Computed values

crystal	case	method	ΔE_mix vs. isostructural 2D WMoS3Se and 2D WMoTe3Se [meV atom⁻¹]
MoWTeS2Se	two-dimensional crystal	DFT-r2SCAN	32.99